Simulation summary

r²SCAN ΔSCF on r²SCAN+rVV10 geometries run on clean Mo(110), Cl atom (bonded to 3 Mo of the surface) of reacted SiMe3Cl (split into C3H9Si (on Mo) and Cl (on Mo)), 0.89 nm⁻² coverage (remark: its lab check passed, but had no case like this; other products may be lower) finished: Fermi-referenced Cl 2p3/2 XPS binding energy calibrated to a single measured peak = 199.43 eV
r²SCAN run on non-crystalline In-Ga-Zn oxide with In, Ga and Zn in a 2:3:1 molar ratio (remark: a learned potential made the glass) finished: P(CN = 3) for Zn = 2 %, P(CN = 4) for Zn = 66 %, P(CN = 5) for Zn = 31 %, P(CN = 6) for Zn = 1 %
harmonic transition-state theory on RPBE//rev-vdW-DF2 run on the reaction AlH(CH3)2I* → AlH(CH3)I* + CH3* on Al-terminated Al3Ti(110) (remark: only an estimate, as no saddle converged) finished: log10 of the reverse rate constant in s⁻¹ at 300 °C, per site at unit coverages = 7.8
DD-PBE0 on HSE06 geometries run on 4H-silicon carbide, interstitial nitrogen, 4H polytype, charge 0, spin 1/2, about Cs symmetry, nucleus: N with 1 C at 1.37 Å and 2 Si at 1.69 to 1.71 Å, part of the defect, 1.37 Å from the atom with the most spin finished: ¹⁴N isotropic hyperfine coupling constant = -2.11 MHz, dipolar hyperfine coupling T of ¹⁴N (A∥ = A_iso + 2T) = 4.44 MHz, e²Qq/h (¹⁴N) = -3.32 MHz, net spin within the atom's Voronoi cell = 0.072 electrons
PBE0-D3(BJ)/SMD//B3LYP-D4 run on Ge-H scission by H2O (aq., Ge(SiH3)3-H cluster for SiGe), pure water, 3 explicit water molecules added, direct reaction, no adduct formed (remark: this method missed its lab check) finished: relative Gibbs energy of the pre-reactive complex (25 °C, separated reactants as zero) = 19.0 kJ mol⁻¹, activation free energy ΔG‡ for Ge–H scission with Ge–O bond formation and H transfer at 25 °C (referenced to infinitely separated reactants) = 187.9 kJ mol⁻¹, product-complex free energy at 25 °C, referenced to the free reactants = 37.8 kJ mol⁻¹
r²SCAN + Landauer transport run on fcc copper(111) electrodes sandwiching roughly 20 Å of melt-quenched TaN, mean of 3 small samples, listed from the bottom up, close-packed rows parallel, the two leads aligned (remark: this method missed its lab check on sharp joins of pure metals; a learned potential made the glass) finished: resistance–area product (RA) = 7.18 fΩ m²
DD-RSH-CAM run on corundum-type gallia, antimony atom occupying a gallium lattice site finished: r_min(Sb–O), charge state q = +2 = 1.93 angstrom, distance of the Sb atom from the lattice site, charge +2 = 0.09 angstrom, r_min(Sb–O), charge state q = 0 = 2.17 angstrom, distance of the Sb atom from the lattice site, charge 0 = 0.17 angstrom
LAK ΔSCF on r²SCAN geometries run on indium zinc oxide (amorphous, 5 In per 1 Zn), O atom (of a hydroxyl; neighbours In at 2.27 Å (which has 5 O), In at 2.39 Å (6 O), In at 2.43 Å (6 O); H at 0.976 Å; 0.98 Å from the defect) at interstitial H (charge +1; as a hydroxyl; nearest metals In at 2.4 Å, In at 2.5 Å, In at 2.6 Å, In at 2.8 Å and In at 3.3 Å) (remark: a learned potential made the glass; without the cell's charged background, about 0.2 eV higher per unit of positive charge) finished: O 1s XPS binding energy shift vs. the mean over O atoms in the defect-free film = 1.44 eV
r²SCAN+rVV10 run on amorphous HfO2 with 6.7 OH per nm², reaction [C5H7O2]* + HfCp(NMe2)3 → NMe2* + [C5H7O2]Hf(C5H5)(NMe2)2* (HfCp(NMe2)3 = (cyclopentadienyl)tris(dimethylamido)hafnium) at a full inhibitor layer of acetylacetone (enol) (bound by Hacac + OH* → C5H7O2* + H2O; 3.3 per nm²), less one molecule per cell,, 1.19 nm² cell (remark: not checked against measurements; a higher saddle may lie on the way; from a constrained structure, not a true saddle; one patch of a glass that a learned potential made) finished: saddle-point energy relative to the isolated reactants = 1.85 eV, barrier height measured from the adsorbed state = 2.59 eV
harmonic transition-state theory on r²SCAN+rVV10//rev-vdW-DF2 run on elementary step SiCl3N(CH3)2* → N(CH3)2* + SiCl3* on NiSi(111) with mixed Ni/Si termination (remark: the same calculation in rev-vdW-DF2 missed its lab check on barriers; only an estimate, as no saddle converged; further bonds break past the saddle) finished: decadic logarithm of the forward rate coefficient in s⁻¹ at 200 °C = 2.6, decadic logarithm of the forward rate coefficient in s⁻¹ at 300 °C = 4.4, decadic logarithm of the forward rate coefficient in s⁻¹ at 400 °C = 5.7, log10 of the reverse rate constant in s⁻¹ at 300 °C, per site at unit coverages = -7.1, log10 of the reaction probability per gas-surface collision at 300 °C = -7.1
r²SCAN run on amorphous In-Zn oxide (In:Zn = 1:3), Zn atom (bonded to 4 O; 3.58 Å from the defect) at interstitial H (charge -1; as a hydroxyl; nearest metals Zn at 2.4 Å, In at 2.5 Å, Zn at 2.6 Å, In at 2.6 Å and Zn at 2.8 Å) (remark: such values missed their lab check; a learned potential made the glass; metals trap two of the electrons, and in HSE06 such forms are almost never as stable as charge +1; includes a lasting rearrangement of the glass) finished: zinc-67 quadrupolar coupling C_Q = 44.8 MHz, EFG asymmetry parameter η = 0.28
HSE06-D3(BJ)//r²SCAN+rVV10 run on a-Si3N4 surface model with 4.3 NH2 sites and 4.3 NH sites per nm², etch step (*N)2SiF2 + HCl(g) → (*N)SiClF2 + *NH (HCl breaking the Si-N back bond; once the site has reacted with 1 HF; the site also has a dative bond to *NH), at the Si that starts bonded to F at 1.64, F at 1.68, N at 1.86, N at 1.96 and N at 1.97 Å, whose 1.86 Å bond breaks, 1.16 nm² cell (remark: one patch of a glass that a learned potential made; one site of one small amorphous model; the saddle covers only a later part of the step; the surface is metastable, as it has a lower form) finished: computed thin-slab band gap including surface states at the transition state = 4.60 eV
rev-vdW-DF2 run on B atom adsorbed on the Al/Ir-terminated (110) surface of IrAl (remark: this method missed its lab check) finished: formation energy (reference species: BH3(g), H2(g)) = -1.00 eV
r²SCAN ΔSCF on HSE06 geometries run on amorphous HfO2 on amorphous Al2O3, Al atom (bonded to 4 O at 1.75 to 1.77 Å; 2.1 Å into the amorphous Al2O3 from the interface) in a stack (remark: atoms' shifts narrowly missed their lab check; one small model of the interface; the frozen core made Al's shifts 12% off in test molecules) finished: core-level shift (CLS) of Al 2p from its mean binding energy at interior sites of the amorphous Al2O3 = -0.32 eV
PBEsol run on Mo cluster with 4 atoms on Rh(111) (remark: the same calculation in r2SCAN+rVV10 missed its lab check; reactions weren't searched for, so a lower one may exist) finished: energy difference E(surface bonds broken) − E(lowest intact form) = -0.90 eV
PBEsol run on nickel disilicide (NiSi2), (1 3 2) face, CaF2 type, unreconstructed, vicinal of (111), intact Si-Ni-Si terrace layer, 2nd lowest-energy edge (PBEsol, midpoint μ), min. CN = 5 at Si, ΔN_Si = +1 per period vs. bulk + terraces (remark: not checked against measurements) finished: surface energy (chemical potentials midway between the pure elements' limits) = 1.50 J m-2